| Crystal | Symmetry | Case | Method | Remark | Result |
|---|---|---|---|---|---|
| pseudomorphic Nb on clean cubic TaN(100) | - | 2 monolayers | r²SCAN+rVV10 | includes a change of the substrate itself; a soft, vacancy-free slab, unlike the real crystal | Bader charge per atom of the first layer 0.33 e |
| diamond (C) | - | complex of the vacancy and substitutional magnesium, charge +1, spin 3/2, about C2h symmetry | r²SCAN on HSE06 geometries | such values missed their lab check; a state with opposed spins is lower; the ground state is unsure; not corrected for spin contamination; values under 150 MHz may be the supercell's | zero-field splitting D (spin-spin part only) -766 MHz; size of the zero-field splitting E (spin-spin part only) 74 MHz |
| rutile TiO$_2$ supercell (16 formula units) with 1 Mg and 2 Sb substituting for Ti atoms | - | lowest arrangement found, stress-free, space group P1, the ideal rutile cell's axes a ≤ b | PBEsol | not checked against measurements; the rutile cell can't hold a distortion that may lower it | lattice constant a 4.617 Å; lattice constant b 4.621 Å; lattice constant c 2.972 Å; volume per formula unit 31.70 Å³; largest deviation of a cell angle from 90° 0.2 degrees |
| rock salt GaN with Be on 4.17% of the cation sites and Ti on 4.17% of the cation sites | - | stress-free, one quasi-random Ga44Be2Ti2N48 cell | HSE06 on r²SCAN+rVV10 geometries | the same calculation in r2SCAN+rVV10 missed its lab check | energy relative to the wurtzite phase 882.5 meV per formula unit |
| Si(110):H with one H on every top-layer Si atom, after uptake of 3.2 HCl per nm² | - | 1.25 nm² cell | r²SCAN+rVV10 | a rebuilt layer, which a real surface needn't reach | number of broken back bonds in the cell 5 |
| individual aluminum atom adsorbed on the (111) surface of rhodium under an equibiaxial compressive strain of 1.5% | - | - | PBEsol | the same calculation in r2SCAN+rVV10 missed its lab check on metal adatoms | adsorption energy from the free atom (negative if bound) -4.647 eV |
| amorphous In-Zn oxide (In:Zn = 1:5) | - | H atom (neighbours Zn at 1.63 Å (which has 3 O), Zn at 1.67 Å (3 O); nearest O at 2.57 and 2.85 Å) at interstitial H (charge -1; as H on metal; nearest metals Zn at 1.6 Å, Zn at 1.7 Å, Zn at 2.9 Å, Zn at 3.2 Å and Zn at 3.2 Å) | HSE06 on r²SCAN geometries | such values missed their lab check, which had only other elements; a learned potential made the glass; usually not the lowest form at this charge; includes a lasting rearrangement of the glass; the sign means little, as η is near 1 | quadrupole coupling C_Q of ²H 0.051 MHz; field-gradient asymmetry η 0.95 |
| pristine Ge(100) in the p(2×2) buckled-dimer reconstruction after an uptake of 3.1 HBr nm⁻² | - | recoil ejection of Br from the surface, kick along the outward normal to the Br atom, which has 1 Br-Ge bond to the surface and is outermost, 1.28 nm² cell at 0 K, one trajectory after a recoil of 3.901 eV | r²SCAN molecular dynamics | - | rise of the Br (at 18.39 fs) 0.54 Å; rise of the Br (at 38.19 fs) 1.04 Å; rise of the Br (at 62.39 fs) 1.54 Å; rise of the Br (at 93.19 fs) 2.03 Å; rise of the Br (at 132.79 fs) 2.52 Å |
| monoclinic ZrO2 | P21/c | Bi on Zr's site, charge 0, spin 1/2, about C1 symmetry, nucleus: Zr with 7 O at 2.05 to 2.28 Å, 3.95 Å from the atom with the most spin | r²SCAN on HSE06 geometries | this charge is never the stable one | quadrupole coupling eQVzz/h of ⁹¹Zr -23.3 MHz; net spin on the atom (in its Voronoi cell) 0.007 electrons |
| cubic ZnS (F-43m) with Cl on 3.12% of the S sites (8.0×10²⁰ cm⁻³) | - | periodic array of neutral dopants, at the undoped r2SCAN lattice, no spin-orbit coupling | HSE06 on r²SCAN geometries | this method missed its lab check | calculated change in the band gap (undoped host with as many electrons in jellium) -0.094 eV |
| gas-phase proton-transfer reaction TaCl$_5$ + CH$_3$SH → Ta(CH$_3$S)Cl$_4$ + HCl | - | - | transition-state theory with Eckart tunneling on CCSD(T)//ωB97X-D3(BJ) | the same calculation in ωB97M-V missed its lab check on rates; its basis overbinds saddles with such heavy atoms, so the barrier is probably too low | log10 of the rate constant in cm³ molecule⁻¹ s⁻¹ (100 °C, high-pressure limit) -17.3; log10 of the rate constant in cm³ molecule⁻¹ s⁻¹ (200 °C, high-pressure limit) -16.7; log10 of the rate constant in cm³ molecule⁻¹ s⁻¹ (300 °C, high-pressure limit) -16.2; log10 of the rate constant in cm³ molecule⁻¹ s⁻¹ (400 °C, high-pressure limit) -15.8 |
| α-cristobalite SiO$_2$ (101) with silanol number α$_{OH}$ = 4.9 nm⁻² (single silanols) | - | C atom (in C5H5MgO3; bonded to H, O and 2 C; one of 2 alike) of the adsorbed product of the step O-Mg(C5H5)* + O3 → O-Mg(C5H5O3)* (earlier: MgCp2 binds at O-H and loses Cp as CpH), coverage 0.61 per nm² | r²SCAN ΔSCF on r²SCAN+rVV10 geometries | not checked against measurements; the product may have lower forms | core-level C 1s binding-energy shift (relative to C bonded to H, 2 C and Mg in gaseous MgCp2) 1.37 eV; initial-state part of the C 1s shift (relative to C bonded to H, 2 C and Mg in gaseous MgCp2) 1.69 eV; final-state (screening) part of the C 1s shift (relative to C bonded to H, 2 C and Mg in gaseous MgCp2) -0.32 eV |
| cubic Ag | Fm$\bar{3}$m | In solute atom at an Ag lattice site, coherent TB on (111),, relative to its site in the bulk | r²SCAN (VASP) | not checked against measurements | site energy (0.0 Å from the fault's middle, in hexagonal stacking) -0.018 eV; site energy (2.4 Å from the fault's middle, in cubic stacking) -0.004 eV; site energy (4.8 Å from the fault's middle, in cubic stacking) 0.000 eV |
| SiO$_2$ (amorphous, Si:OH = 6:1, model formula Si$_{36}$O$_{75}$H$_6$) | - | reaction Si-OH + H2S → Si-SH + H2O of one molecule with one Si-OH bond, at one 1.61 Å bond picked as typical, with the attacked Si bonded to 4 O, and the leaving O to 1 H and 1 Si at an angle of 117° to the bond, with the molecule beside it, before it reacts | r²SCAN+rVV10 | the glass is a bond-switching model | distance from the attacked Si to the leaving O 1.61 Å; distance from the attacked Si to the molecule's S 3.62 Å; distance from the molecule's S to the transferred H 1.34 Å; distance from the leaving O to the transferred H 2.44 Å |
| a (111) superlattice of rock-salt SrO and BaO | - | 2 and 2 cation planes in turn, stress-free, space group R-3m, pseudocubic axes a ≤ b ≤ c, single domain at 0 K and fixed strain | PBEsol | not checked against measurements | lowest principal static permittivity 35.6; middle principal static permittivity 40.9; highest principal static permittivity 40.9 |
| zincblende Si$_{0.5}$Ge$_{0.5}$ | F$\bar{4}$3m | substitutional copper impurity at the silicon site, an ordered alloy, net spin 1 μB at charge 0 and 0 μB at charge -1 | r2SCAN | the spin is unsure; such values missed their lab check | emission width at 0 K (hole capture at charge -1) 0.03 eV |
| H at an interstitial site in amorphous In-Sn-Zn oxide (In:Sn:Zn = 1:1:1 at. ratio) | - | 150-atom sample no. 5, Fermi level at the conduction band minimum, against ½H2 | HISS | a learned potential made the glass; not checked against measurements | formation energy at the most stable site (charge +1) -1.28 eV; formation energy at the most stable site (charge -1, counting only the hydride at -1) 0.15 eV |
| freestanding HfO$_2$ membrane with (001) faces and 2 cation layers, derived from the monoclinic P21/c polymorph | - | with 2 × (O replaced by 2 F) on each face per 26 Å² cell | one-shot HSE06 on r²SCAN+rVV10 orbitals and geometries | not checked against measurements; the bare film is only metastable | energy change from the bare film (per O replaced by 2 F, taking up HF and giving off H2O, negative if favorable) -2.335 eV; change in ionisation energy from the bare film (from the bulk band edge, mean of both faces) 2.23 eV |
| orthorhombic TiSi$_2$ | Cmcm | diffusion of interstitial bromine, at rest Br takes a site of Si and pushes that atom out, at the highest saddle for diffusion within the (010) plane, Br next to 8 Si and 2 Ti, host Si displaced off the lattice sites | r2SCAN | - | Bader charge of Br -0.80 e; Bader volume of Br 19.0 Å³ |
| atomic O on the W(110) surface | - | the most weakly bound atom of an adsorbed layer of 10.5 O atoms/nm² (6 per cell), with the others left on the surface, most stable site | rev-vdW-DF2 | - | largest displacement of a host atom (in the cell, from all its O atoms together) 0.19 Å; strain energy of the host lattice (in the cell, from all its O atoms together) 0.37 eV |
| gas-phase proton-transfer reaction Ta(CH$_3$O)$_3$Cl$_2$ + CH$_3$OH → Ta(CH$_3$O)$_4$Cl + HCl | - | - | r²SCAN-D4//ωB97X-D3(BJ) | the same calculation in ωB97M-V missed its lab check on activation energies; the saddle lies below the separated products | activation enthalpy at 298 K (from separated reactants, singlet path) -17.0 kJ/mol |
| amorphous In-Ga-Zn-O (In:Ga:Zn = 1:4:1) | - | Zn atom (bonded to 4 O; 3.25 Å from the defect) at an O vacancy holding one H (charge +1; as H on metal; the missing O was bonded to 1 In, 1 Ga and 1 Zn; nearest metals Ga at 1.9 Å, In at 2.1 Å, Zn at 2.2 Å, Ga at 3.5 Å and Zn at 3.6 Å) | r2SCAN | not checked against measurements; a learned potential made the glass; without the cell's charged background, about 0.2 eV higher per unit of positive charge; with the core hole its sign may differ | initial-state Zn 1s binding-energy shift (relative to its element's mean in the defect-free film) 0.14 eV; initial-state Zn 1s binding-energy shift (relative to the same atom without the defect) 0.02 eV |
| amorphous In-Ga-Zn oxide (In:Ga:Zn = 1:2:1) | - | O atom (neighbours Ga at 1.80 Å (which has 4 O), Zn at 1.96 Å (3 O), Ga at 2.07 Å (6 O); 2.69 Å from the defect) at an O vacancy holding two H (charge 0; as two H on metals; the missing O was bonded to 2 Ga and 1 Zn; nearest metals Ga at 1.7 Å, Zn at 2.6 Å, Ga at 2.6 Å, Ga at 3.1 Å and Ga at 3.1 Å) | HSE06 on r²SCAN geometries | such values missed their lab check; a learned potential made the glass; includes a lasting rearrangement of the glass | quadrupole coupling C_Q of ¹⁷O 5.60 MHz; field-gradient asymmetry η 0.54 |
| vitreous GeS$_2$ | - | reaction S-S + HBr → S-Br + H-S of one molecule with one S-S bond, at one 2.06 Å bond picked as typical, with the attacked S bonded to 1 S and 1 Ge, and the leaving S to 1 S and 1 Ge at an angle of 102° to the bond, at the transition state | r²SCAN+rVV10 | a learned potential made the glass; the highest of 2 saddles; a higher saddle may lie on the way | distance from the attacked S to the leaving S 2.03 Å; distance from the attacked S to the molecule's Br 3.58 Å; distance from the molecule's Br to the transferred H 3.05 Å; distance from the leaving S to the transferred H 1.38 Å |
| gas-phase oxidative addition Rh(EtCp)(CO) + HI → RhH(EtCp)I(CO) | - | - | PW6B95-D3(BJ)//ωB97X-D3(BJ) | the same calculation in ωB97M-V missed its lab check on transition metals' reaction enthalpies | reaction enthalpy at 298 K -211.5 kJ/mol |
| Pd_Ti in a-Ru$_{50}$Ti$_{50}$ | - | mean over sites | r2SCAN | not checked against measurements; a learned potential made the glass; only 1 site gave a value | substitution energy (against bulk Pd and bulk Ti) 0.62 eV |
| thermal ALD of CuAl on Al/Cu-terminated η2-CuAl(001) (axes b < c < a) from Cu(P(CH3)3)Cp, then Al(CH3)3, then H2 | - | doses: 10 Pa for 2 s then 100 Pa for 10 s then 100 Pa for 10 s, with 5 s purges | a mean-field microkinetic model on optB88-vdW//rev-vdW-DF2 (worse than guessing on published processes) | this model missed its lab check; the precursor already loosens a ligand as it lands; the model has no sink for the precursor's carbon, so any that stays limits growth; saturation is unsure, as dense layers rebuild the surface; self-limited growth, off the film's composition, with solid C favoured; the amount may depend on the film's assumed reach | net Al growth per cycle (300 °C) 0.43 atoms/nm²; net Cu growth per cycle (300 °C) 2.7 atoms/nm² |
| free-standing (100) slab of polar orthorhombic (Pca21) Hf$_{0.5}$Zr$_{0.5}$O$_2$ with 6 cation layers | - | polar axis c, Hf and Zr in alternate planes, 1×2 cell, bare, doped with 1 Mg for Hf and 1 O vacancy per 51 Å² cell, dopants in the second cation layer at the face with the lower vacuum level before doping | r²SCAN+rVV10 | this method missed its lab check; the doped film is only metastable with the dopants in the middle; includes a rearrangement of a face with the dopants in the middle | segregation energy from the film's middle (negative if favorable) -0.583 eV per Mg |
| vitreous GeO$_2$ | - | one He atom, at one cell's bottleneck, in a ring of 8 Ge and 8 O atoms, centred 1.98 Å from the nearest atom of the undisturbed glass, closest contact He to O 2.28 Å, at the transition state | r²SCAN+rVV10 | a learned potential made the glass | harmonic wavenumber of the guest with the glass held still (highest mode) 460 cm-1; harmonic wavenumber of the guest with the glass held still (2nd highest mode) 380 cm-1 |
| bare Pt(111) slab | - | C atom (bonded to O and Mo; one of 3 alike) of intact adsorbed Mo(CO)6, coverage 0.94 per nm² | PBEsol ΔSCF on r²SCAN+rVV10 geometries | not checked against measurements; at best metastable, as a reacted form is lower | core-level C 1s binding-energy shift (relative to C bonded to O and Mo in gaseous hexacarbonylmolybdenum, after adding the adsorbate-free surface's work function) -1.75 eV |
| β-Si$_3$N$_4$ | P6$_3$/m | complex of a substitutional magnesium impurity at the silicon site and a substitutional hafnium impurity at the silicon site, in its lowest form at each charge | r2SCAN | the supercell may bias an open shell's anisotropy; not checked against measurements | slope of the formation energy with tensile biaxial strain in the (001) plane (charge -1, Fermi level at the valence band top) -426 meV/%; slope of the formation energy with tensile strain under uniaxial stress along [100] (charge -1, Fermi level at the valence band top, minimum over orientations) -274 meV/%; slope of the formation energy with tensile strain under uniaxial stress along [100] (charge -1, Fermi level at the valence band top, maximum over orientations) -10 meV/% |
| rocksalt MgO | - | complex of a substitutional sodium impurity at the magnesium site and a substitutional sodium impurity at the magnesium site, in its lowest form at each charge | HSE06 | the supercell may bias an open shell's anisotropy; not checked against measurements | lowest principal value of the elastic dipole (positive if it expands the crystal) (charge 0) 6.5 eV; middle principal value of the elastic dipole (positive if it expands the crystal) (charge 0) 13.6 eV; highest principal value of the elastic dipole (positive if it expands the crystal) (charge 0) 16.5 eV |